Calculated properties

Within PBE+D3(BJ), a neutral gallium antisite on the selenium site (site 2 of 2) in 3R-gallium selenide (28-atom cell) is found to have a net spin moment of the cell of 0.995 μB and a largest spin moment on one atom of 0.111 μB. Within r2SCAN, a neutral As interstitial in Al2AsBi (space group P3m1) (36-atom cell, from the pure elements) (remark: doubtful: it includes the strain energy of another functional's geometry) is found to have a defect formation energy of 1.4 eV.